Computed values

compound; system; method; shortest bond from adsorbate Al to surface Se [Å]; largest Al-Cl bond length change upon adsorption [Å]
AlCl3 adsorbed on a free monolayer of WSe2; coverage 0.66 per nm², intact; r2SCAN+rVV10; 2.67; 0.031